Calculated properties

r²SCAN gives the point defect $\mathrm{Cd_{Al}}$ in 211 MAX phase Nb$_2$AlC (25% Cd-doped) a density of electronic states g(E) within roughly 0.4 eV on either side of the Fermi level of 0.398 states/eV per atom.
r²SCAN gives the (001) surface of IrCo8 in I4/mmm (3.5 Å film) a magnetic moment per atom of 1.85 Bohr magnetons per atom.
OFR2 gives Ta$_7$NbPb in Imm2 (remark: doubtful: it includes the strain energy of another functional's geometry) a formation energy referenced to the I4/mmm phases of Nb$_8$Pb and Ta$_8$Pb of -1.982 meV/atom.
LDA predicts that the (110) facet of Mg$_4$Pt$_5$Al in P4/mmm (8.3 Å slab) has a density of electronic states g(E) within roughly 0.2 eV on either side of the Fermi level of 0.379 states/eV per atom.
LDA predicts that N substituting for O (6-fold site) in Ca6TaO8 in I4/mmm (1 in 16) has a density of electronic states g(E) within roughly 0.4 eV on either side of the Fermi level of 0.240 states/eV per atom.
GGA-PBEsol gives V substituting for Sc (site 1 of 2) in Sc3Te4 in Cmmm (1 in 12) a density of electronic states g(E) within roughly 0.4 eV on either side of the Fermi level of 0.391 states/eV per atom, a spin polarization near the Fermi level of 11.49 %, a total spin moment per cell of 2.506 μ_B and a highest spin moment of any atom of 2.310 μ_B.
HSE predicts that Hf$_3$Nb$_3$B$_4$ in Amm2 has a formation energy of -0.61 eV per atom.
HSE gives MgCuP in P63mc (remark: doubtful) an electron effective mass of 0.37 m₀.
HSE predicts that S substituting for Te in Cd4Se3Te in Amm2 (1 in 4) has a substitution energy E$_{sub}$ of -0.48 eV.
PBEsol+D3 gives Ca2ZnCdAsP in Pm (remark: doubtful: it includes the strain energy of another functional's geometry) a formation energy of -0.74 eV per atom.
PET-OMat-S (machine-learned potential) predicts that Ni$_2$MnFe in P4/mmm (remark: doubtful: the cell and its end members may not have kept one structure) has a formation energy referenced to the P4/mmm phases of NiFe and NiMn of 33.90 meV/atom.
r²SCAN+D4+SOC predicts that the (11-20) facet of In$_5$N$_4$P in R3m (3.6 Å slab) has an EA of 4.03 eV.
HISS predicts that the (100) facet of CaAu$_2$In$_2$ in I4/mmm (4.3 Å slab) has a density of electronic states g(E) within roughly 0.2 eV on either side of the Fermi level of 0.524 states/eV per atom.
GGA-PBEsol predicts that the (10-11) facet of Pd$_4$Ag in R-3m (4.8 Å slab) has a work function φ of 5.15 eV.
HSEsol gives Br substituting for Cl in Fr2NaTlCl6 in Fm-3m (4.17% Br) a calculated maximum bandgap in the neighbourhood of the Fermi energy of 2.932 eV and a calculated energy separation between the highest filled and lowest empty states of 2.932 eV.
r²SCAN+SOC gives the (110) facet of TiTaIr$_2$ in P4/mmm (10.2 Å slab) a density of electronic states g(E) within roughly 0.2 eV on either side of the Fermi level of 0.700 states/eV per atom.
GGA-PBEsol predicts that the point defect $\mathrm{Pb_{In}}$ in La$_4$InTe$_3$ in I4/mmm (1-in-4 replacement) has a density of electronic states g(E) within roughly 0.4 eV on either side of the Fermi level of 0.517 states/eV per atom.
GGA-PBEsol predicts that Zn substituting for Ag (3-fold site) in Ag2BiO3 in Pnn2 (1 in 8) has a unit cell dimension a of 6.036 Å, a lattice parameter b of 6.222 Å, a c-axis length of 9.600 Å, a mean distance between the dopant and its 3 nearest neighbours of 1.903 Å and a ΔV/V (per-atom volumes) of 0.031 %.
HSE gives the point defect $\mathrm{V_{P}}$ (q = 0) in Ga$_4$N$_3$P in I-42m (supercell size: 32 atoms) a calculated maximum bandgap in the neighbourhood of the Fermi energy of 1.667 eV and a calculated energy separation between the highest filled and lowest empty states of 0.000 eV.
HSE gives a (100) film of BaTiNiAs$_2$ (ca. 12 Å thick, outermost titanium exchanged for tantalum) (remark: doubtful) a work function φ of 3.26 eV.
MS-PBEl predicts that Cu substituting for Al (site 3 of 3) in TiAl2 in Cmmm (1 in 24) has a density of electronic states g(E) within roughly 0.4 eV on either side of the Fermi level of 0.482 states/eV per atom.
HISS+SOC predicts that the (100) facet of Sc$_2$As in P4/nmm (11.8 Å slab) has a calculated band-gap energy of 0.00 eV.
r²SCAN gives the point defect $\mathrm{Si_{Ge}}$ in LaPd$_2$GeSb in Cmme (1-in-6 replacement) a substitution energy E$_{sub}$ of -0.10 eV.
r²SCAN+D3(BJ) gives a sheet of CaThI$_6$ in C2/m (2L) an IP of 6.71 eV.